Calculated properties

With r2SCAN+rVV10 with HSE06 band edges, we obtain for I-42d CuInS2(101) on top of I-42d CuAlSe2(101) a band offset VBM(CuInS2) − VBM(CuAlSe2) of 0.0435 eV and a band offset CBM(CuInS2) − CBM(CuAlSe2) of -1.08 eV.

With r2SCAN+rVV10, we obtain for monolayer SnSe contacted by Cu3Au(111) an unrelaxed separation energy per unit area of 1.00 J m-2, an equilibrium interlayer distance deq of 2.56 angstrom, a contact work function of 4.98 eV and a change in vacuum level upon adsorption of the 2D material of -0.703 eV.

With r2SCAN+rVV10 with HSE06 band edges, we obtain for Fm-3m BaTe(100) on top of R-3m B(01-12) a band offset VBM(BaTe) − VBM(B) of -0.905 eV and a band offset CBM(BaTe) − CBM(B) of -0.914 eV.

With derived from HSE06 and from an estimate of the branch point (r2SCAN), we obtain for PbHg3CdZn4Sn3O16 (P2) a shifted charge neutrality level (CNL) relative to the CBM of 1.090 eV.

With r2SCAN+rVV10, we obtain for R-3 Y6WO12(10-11) grown on P6_3/mmc BN(0001) a work of separation of 0.826 J m-2, a shortest interfacial contact distance of 1.49 angstrom and an interfacial dipole of -1.41 eV.

Calculations on P6_3/mmc V2AlC(0001) grown on P4_2/nmc ZrO2(001) with r2SCAN+rVV10 yield a shortest interfacial contact distance of 1.98 angstrom and an interfacial dipole of 0.853 eV.

Calculations on P6_3/mmc TaS2(0001) grown on P6_3/mcm Ti5Si3(10-11) with r2SCAN+rVV10 yield a work of separation of 2.47 J m-2, a shortest interfacial contact distance of 2.27 angstrom and a work function difference (TaS2 minus Ti5Si3) of 2.63 eV.

With r2SCAN+rVV10 with HSE06 band edges, we obtain for F-43m AlSb(110) on top of Fm-3m CsF(110), fit 3 a band offset VBM(AlSb) − VBM(CsF) of 6.40 eV and a band offset CBM(AlSb) − CBM(CsF) of 0.604 eV.

With r2SCAN+rVV10, we obtain for P-3m1 Ta2C(01-11) grown on F-43m AlSb(110) (remark: this method failed a lab check: work of separation) a work of separation of 1.90 J m-2.

Calculations on Ca2Bi2O7 (Fd-3m) (share: 35) with HSE06 with 35% exact exchange yield a HSE06 band gap with 35% exact exchange of 0.00 eV.

Calculations on Ir(001)/Zr-ended CaZrO3(010) with r2SCAN+rVV10 yield an interlayer distance at the interface of 2.04 angstrom.

Calculations on Fm-3m ScSb(100) on P4mm BaTiO3(100) with r2SCAN+rVV10 (remark: this method failed a lab check: work of separation) yield a work of separation of 1.67 J m-2.

Calculations on I4/mmm SnF4(001) on top of Pm-3m PbTiO3(100) with r2SCAN+rVV10 with HSE06 band edges yield a band offset VBM(SnF4) − VBM(PbTiO3) of -5.65 eV and a band offset CBM(SnF4) − CBM(PbTiO3) of -2.81 eV.

With r2SCAN+rVV10, we obtain for P-3m1 MgBr2(0001) grown on R-3m NaInSe2(01-12) a work of separation of 0.120 J m-2, a shortest interfacial contact distance of 3.49 angstrom and an interfacial dipole of -0.112 eV.

Calculations on a Eu/InAs(110) Schottky junction with r2SCAN yield an interfacial energy of -3.37 J m-2.

Calculations on Fm-3m NaF(100) on top of Fm-3m KBr(100) with r2SCAN+rVV10 with HSE06 band edges yield a band offset VBM(NaF) − VBM(KBr) of -2.64 eV and a band offset CBM(NaF) − CBM(KBr) of 0.676 eV.

With r2SCAN, we obtain for HfTiReAl (F-43m) a net magnetization of 0.00 μB/atom.

Calculations on C2/c Ba2ZnO3(010) on Imma Zn2SnO4(001) [spinel (100)] with r2SCAN+rVV10 yield a work of separation of 1.72 J m-2 and a shortest interfacial contact distance of 1.89 angstrom.

With r2SCAN+rVV10, we obtain for P-6m2 WC(11-20) on P2/c GdTaO4(001) (remark: this method failed a lab check: work of separation) a work of separation of 2.37 J m-2.

With r2SCAN+rVV10, we obtain for P6_3/mmc Nd(0001) grown on P6_3mc AlN(0001)B, fit 3 a shortest interfacial contact distance of 2.42 angstrom.

With r2SCAN+rVV10, we obtain for F-43m ZnTe(110) grown on Fm-3m Mg2Ge(110) a work of separation of 1.25 J m-2, a shortest interfacial contact distance of 2.46 angstrom and an interfacial dipole of 0.413 eV.

With r2SCAN+rVV10, we obtain for P-3m1 MgCl2(0001) grown on P6_3mc CdS(11-20) a work of separation of 0.159 J m-2, a shortest interfacial contact distance of 3.38 angstrom and an interfacial dipole of -0.111 eV.

With r2SCAN+rVV10 with HSE06 band edges, we obtain for a P2_1/m MoTe2(001)/C2/m HgCdO2(100) Schottky contact (remark: this method failed a lab check: a barrier's change between two metals on one substrate) an n-type barrier height of 0.275 eV and a p-type barrier height of 1.58 eV.

Calculations on bilayer TiTe5 with r2SCAN+rVV10 (remark: this method failed a lab check: work of separation) yield a work of separation of 0.269 J m-2.

Calculations on Fm-3m Ar(110) grown on Ia-3 Lu2O3(110) with r2SCAN+rVV10 yield a work of separation of 0.210 J m-2, a shortest interfacial contact distance of 2.93 angstrom and an interfacial dipole of -0.314 eV.

Calculations on the Ti5Ga2N (103) surface (I4/mmm) with r2SCAN yield a WF of 3.45 eV.

With r2SCAN+rVV10 with HSE06 band edges, we obtain for a P2_1/m MoTe2(001)/R-3m BaTiF6(11-20) Schottky contact (remark: this method failed a lab check: a barrier's change between two metals on one substrate) an n-type barrier height of 0.704 eV and a p-type barrier height of 5.93 eV.

With r2SCAN+rVV10, we obtain for R-3m PtCoO2(01-12) grown on F-43m AlSb(110) (remark: this method failed a lab check: work of separation) a work of separation of 1.79 J m-2.

With r2SCAN, we obtain for Zn2Cr7Se3S6 (P-31m) a heat of formation of -0.77 eV/atom.

Calculations on monolayer GaTe contacted by Ir(110) with r2SCAN+rVV10 yield an unrelaxed separation energy per unit area of 1.57 J m-2, an equilibrium interlayer distance deq of 2.28 angstrom, a contact work function of 4.93 eV and a change in vacuum level upon adsorption of the 2D material of -0.540 eV.

Calculations on MgNb2O4 (Pbcm) with PBEsol yield a heat of formation of -2.61 eV/atom.

Calculations on Ti5Re2B6 (Cmmm) with r2SCAN yield a mean atomic volume of 10.5 A^3/atom.